Simulation summary

one Na atom on free-standing monolayer 1T-PtSe2 with two Se vacancies, one in each face and as close as they can be / r2SCAN+rVV10 (remark: this method missed its lab check) / E_sheet + E_free atom − E_sheet+atom at the most stable site: 2.78 eV / transition-state energy relative to the isolated atom, for passage through the sheet: -1.07 eV / most favorable site energy measured from bulk sodium: -1.65 eV / E_f of the penetration transition state (μ_Na = bulk Na): 0.06 eV / energy at the global minimum site vs. adatom on the pristine sheet: -1.08 eV / ETS for penetration vs. adatom on the pristine sheet: 0.63 eV
the gas-phase reaction Sr(OiPr)2 → SrH(OiPr) + Me2CO / transition-state theory on ωB97M-V (remark: not checked against measurements; the saddle lies below the separated products) / log10 of the high-pressure-limit rate constant in s⁻¹ at 200 °C: -3.0 / log10 of the high-pressure-limit rate constant in s⁻¹ at 300 °C: 0.9 / log10 of the high-pressure-limit rate constant in s⁻¹ at 400 °C: 3.7
MoS2 (2H, freestanding monolayer, 4% biaxial tension) with O in place of one S atom / r2SCAN+rVV10 (remark: a lower bound, as the guest's own compounds aren't counted; not checked against measurements) / E_f (q = 0, Mo-rich, μ_O from O2 gas): -2.13 eV / E_f (q = 0, S-rich, μ_O from O2 gas): -0.82 eV
dimolybdenum carbide (Pbcn, orthorhombic), diffusion of interstitial hydrogen / r2SCAN+rVV10 on rescaled r2SCAN geometries (remark: not checked against measurements) / migration energy Em along [001] excluding zero-point energy: 0.57 eV / diffusion barrier along [001] with r2SCAN zero-point correction: 0.64 eV
Si-terminated TiSi(210) (lattice constants b < c < a) with adsorbed SiBrN(CH3)2 / rev-vdW-DF2 (remark: this method missed its lab check) / formation energy relative to CH4(g), NH3(g), SiH4(g), HBr(g) and H2(g): -0.82 eV
reaction MoH* + H* → Mo* + H2* on Si-terminated hexagonal MoSi2(10-11) / rev-vdW-DF2 (remark: this method puts whole depositions too far uphill) / ΔrE for separately adsorbed species: 0.60 eV
decomposition of the HCl adsorbate to Cl and H adatoms on tungsten (110) / harmonic transition-state theory on RPBE//rev-vdW-DF2 (remark: the saddle is mainly another motion than the bond's breaking) / 300 °C reverse rate constant per site at unit coverages, log10(k/s⁻¹): -4.5 / common logarithm of the reaction probability per molecule striking the surface from the gas at 300 °C: -2.0
germanium–hydrogen bond hydrolysis in Ge(OH)3-H by liquid water, in neat water with 3 additional explicit waters, associative route / PBE0-D3(BJ)/SMD//B3LYP-D4 (remark: this method missed its lab check; in ωB97M-V/SMD it lies below a neighboring minimum, so is no barrier from that side) / Gibbs free energy of the first transition state (Ge-O bond formation and 2 H transfers) relative to the separated reactants at 25 °C: 68.9 kJ/mol
RuO(CH2CHCH2) adsorbed on the Ru(0001) surface / rev-vdW-DF2 / shortest adsorbate-surface Ru-Ru bond length: 2.36 Å / shortest C–Ru bond length between adsorbate and surface: 2.25 Å / shortest O–Ru bond length between adsorbate and surface: 1.98 Å / d_max(C-C) within the adsorbate: 1.46 Å / d(Ru–C) in the adsorbate: 2.08 Å / d(Ru–O) in the adsorbate: 1.83 Å
gaseous Si(iPr)F2, name: difluoro(isopropyl)silicon / ωB97M-V//ωB97X-D3(BJ) / √⟨r²⟩ of the excess-electron orbital at the anion's equilibrium structure: 1.9 Å
wurtzite-type Al0.75Sc0.25N doped with hafnium on 8.33% of the cation sites and carbon on 8.33% of the anion sites, no applied stress, one SQS realization with cell contents Al32Sc12Hf4C4N44 / r2SCAN+rVV10 / average volume per cation: 23.24 Å3 / unit-cell c/a ratio: 1.505 / ū (cell-averaged internal parameter): 0.4022
(100)-oriented HfF4 surface, reaction Hf* + F* + Al(CH3)3(g) → Hf(CH3)* + AlF(CH3)2(g) at a top Hf atom (originally bonded to 6 F), periodic surface cell, 1.52 nm² in area / RPBE//r2SCAN+rVV10 (remark: not checked against measurements) / ligand-uptake reaction energy: 0.32 eV
conversion of [Ge(OH)4] to [Ge(C4H4O6)(OH)2(H2O)] in water with uptake of C4H6O6 and release of H2O, ligand, in any protonation state: L-tartrate / LC-ωPBE-D3(BJ)/SMD//B3LYP-D4 with no outer waters (remark: not checked against measurements, and ωB97M-V/SMD's mean absolute error on binding constants is 8.1 log units) / log Keq at 25 °C: -0.3
α-cristobalite SiO2(101) with a surface fluorine density of 4.9 nm⁻², etch step (*O)SiF3 + HF(g) + H2O(g) → *OH + H2O(g) + SiF4(g) (HF breaking the last Si-O back bond, with H2O as the proton's relay; once the site has reacted with 2 HF), simulation box with 1.63 nm² in-plane area / r2SCAN+rVV10 (remark: the saddle covers only a later part of the step) / μ⊥(TS) − μ⊥(initial surface) per cell, positive toward the vacuum: -0.04 e Å
gaseous IrF2Cl2⁺, singlet, cation of: dichlorodifluoroiridium / B2GP-PLYP-D3(BJ)//ωB97X-D3(BJ) (remark: a ground state's spin is unsure) / E(triplet) − E(singlet): 0.02 eV / electronic energy of the S = 2 state with respect to the S = 0 state: 0.30 eV
an O vacancy with added 2 H near the interface of amorphous HfO2 on amorphous InGa3Zn2O8, 0.2 Å into the amorphous HfO2 from interface 1 / r2SCAN (remark: one site in one model; not checked against measurements) / passivation energy gain relative to 2 free H atoms (positive = bound), for charge 0 both with and without the added atoms: 4.53 eV
cubic gallium arsenide, germanium at an interstitial site (Ge_i), ground-state configuration along the migration path / PBEsol (remark: the same calculation in r2SCAN missed its lab check) / relaxation volume of the defect with charge +2, electron chemical potential at the VBM: 23.0 Å3 / relaxation volume in charge state +2 with the Fermi level at the conduction band minimum: 57.2 Å3
gaseous W(CO)5(PF3) / ωB97M-V//PBE0-D3(BJ) / ground-state 2S+1: 1
TiBr4(a) → TiBr3(a) + Br(a) step on the C49-TiSi2(021) slab terminated by Si (bulk cell with a < c < b) / harmonic transition-state theory on RPBE//rev-vdW-DF2 (remark: DFT didn't follow the whole path; the reactant is unbound in this method, so this means little) / log10 of the rate constant of the forward reaction in s⁻¹ at 200 °C: 9.1 / log10 of the rate constant of the forward reaction in s⁻¹ at 300 °C: 9.6 / log10 of the rate constant of the forward reaction in s⁻¹ at 400 °C: 10.0
amorphous indium gallium oxide (In:Ga = 1:5 in atomic ratio) with interstitial oxygen, peroxide dumbbell when relaxed at charge 0, O–Ga 1.89 Å and O–In 2.19 Å at one end, O–Ga 1.92/1.99 Å at the other / DD-PBE0 (remark: a learned potential made the glass; not checked against measurements, and a related check on crystals missed; one site in one model) / transition level ε(2-/0) measured down from the CBM: 1.93 eV / transition level ε(2-/0) measured from the VBM: 2.41 eV
bare RuAl(110), C atom (bonded to H and 2 C, and to Ru of the surface; one of 3 alike) of intact adsorbed pyridine, coverage 1.00 per nm² / r2SCAN ΔSCF on r2SCAN+rVV10 geometries (remark: not checked against measurements) / core-level C 1s binding-energy shift (relative to C bonded to H and 2 C in gaseous pyridine, 1.39 and 1.39 Å from its heavy neighbours, after adding the adsorbate-free surface's work function): -2.11 eV / initial-state part of the C 1s shift (relative to C bonded to H and 2 C in gaseous pyridine, 1.39 and 1.39 Å from its heavy neighbours, after adding the adsorbate-free surface's work function): 0.86 eV / final-state (screening) part of the C 1s shift (relative to C bonded to H and 2 C in gaseous pyridine, 1.39 and 1.39 Å from its heavy neighbours, after adding the adsorbate-free surface's work function): -2.97 eV
ZrPd2 (I4/mmm, tetragonal), crystal structure from r2SCAN / PBEsol + Boltzmann transport with a constant mean free path (remark: not checked against measurements; the lattice has imaginary phonons at 295 K in one or more functionals) / relative resistivity change in a transverse magnetic field (orbital effect, averaged over three axes, B times mean free path of 100 T nm): 0.98 % / relative resistivity change in a transverse magnetic field (orbital effect, averaged over three axes, B times mean free path of 1000 T nm): 33 % / longitudinal Lorentz-force magnetoresistance Δρ/ρ0 (three-axis mean, B × mean free path = 100 T nm): 0.39 % / longitudinal Lorentz-force magnetoresistance Δρ/ρ0 (three-axis mean, B × mean free path = 1000 T nm): 16 %
In2O3 (Ia-3) doped on In sites at an atomic ratio Si/(Si + In) = 6.25% (1.9×10²¹ cm⁻³), uncharged dopants in a regular array, each next to 6 oxygen atoms, r2SCAN lattice as before doping, point symmetry -3 at the dopant, SOC ignored / HSE06 on r2SCAN geometries (remark: not checked against measurements; another form is close in energy, and other methods may prefer it) / number of free electrons per dopant atom: 1
gaseous BCl2(NMe2), name: dichloro(dimethylamino)borane / ωB97X-D3(BJ) / E_ZPE: 2.479 eV
gaseous [Zn(OMe)2]2 / PBE0-D3(BJ) / shortest Zn-O distance, centre to ligand: 1.784 Å / d_max(Zn-O), center to ligand: 1.932 Å / intrinsic atomic orbital (IAO) charge of the central Zn atom: 1.48 e / QTAIM charge on the central Zn: 1.30 e / M···M distance (M = central atom): 2.908 Å
MoO(OH)* → MoO* + OH* on Mo(321) / RPBE//rev-vdW-DF2 / reaction barrier measured from the adsorbed reactant: 0.58 eV
rutile TiO2 (P42/mnm), Al on Ti's site, charge +1, spin 1, about Cs symmetry, nucleus: O with 3 Ti at 1.92 to 2.04 Å, 2.75 Å from the atom with the most spin, mean of 2 alike / r2SCAN on HSE06 geometries (remark: in a test radical the isotropic part was over 25% off the all-electron value) / ¹⁷O A_iso: -6.69 MHz / anisotropic part b of the ¹⁷O hyperfine interaction (A∥ = a_iso + 2b): 2.84 MHz
amorphous In-Zn-O with In:Zn = 1:2, O atom (bonded to 3 In and 2 Zn; 2.98 Å from the defect) at interstitial H (charge -1; as a hydroxyl; nearest metals Zn at 2.4 Å, Zn at 2.5 Å, In at 2.6 Å, In at 2.6 Å and In at 2.8 Å) / LAK on r2SCAN geometries (remark: such values missed their lab check; a learned potential made the glass; it may ionize in a larger cell; metals trap two of the electrons, and in HSE06 such forms are almost never as stable as charge +1; includes a lasting rearrangement of the glass) / oxygen-17 quadrupolar coupling C_Q: -1.90 MHz
vacancy of S beside a vacancy of S in the same plane in free-standing monolayer MoSSe (Janus 2H) / r2SCAN+rVV10 with spin–orbit coupling (remark: such values missed their lab check) / transition level ε(2-/1-) measured from the VBM: 2.20 eV / transition level ε(2-/1-) measured down from the CBM: -0.60 eV / ε(-1/-2) vs. vacuum: -3.61 eV
Co–Ru pair (neutral atoms, isolated), spin-polarized (unrestricted), lowest state found / scalar-relativistic MP2 (remark: less sure, as one determinant describes the pair poorly; unlike r2SCAN's) / 2M_S at R = 0.9 Å: 1 / 2M_S at R = 1.6 Å: 1 / 2M_S at R = 1.8 Å: 1
zinc atom replacing tin in a free-standing 1T-SnSe2 monolayer / r2SCAN+rVV10 (remark: such values missed their lab check) / transition level ε(2-/0) measured from the VBM: 1.20 eV / transition level ε(2-/0) measured down from the CBM: -0.10 eV / ε(0/-2) vs. vacuum: -5.14 eV
displacement of one H2O from [Mn(H2O)6]²⁺(aq) by C2H2N3⁻(aq) to form [Mn(C2H2N3)(H2O)5]⁺(aq), ligand, in any protonation state: 1,2,4-triazole / r2SCAN-D4/SMD//B3LYP-D4 with 12 explicit outer waters (remark: the same calculation in ωB97M-V/SMD missed its lab check; the method's mean absolute error on like measurements is 1.9 log units) / decadic logarithm of the complexation constant at 25 °C: 3.8